Q: What does DFT-HSE06 give for Sr₃Ga₂O₆ (I4/mmm) (remark: doubtful: it includes the strain energy of another functional's geometry)?
A: The formation energy is -2.50 eV per atom.

Task: estimate the LAK result for In2B2P3Sb (R3m) (remark: doubtful: it includes the strain energy of another functional's geometry).
Answer: formation energy 0.04 eV per atom

Q: What does DFT-HSE06 give for H₈Zn₃P₂O₁₂ (P2₁/c)?
A: The lowest optical phonon at the zone centre (negative if imaginary) is 60.99 cm⁻¹.

Q: What does GLLB-SC give for Mg₂HgZnS₄ (I4̄2m) (+0.75% shear strain between [100] and [001])?
A: The calculated smallest direct gap is 3.225 eV.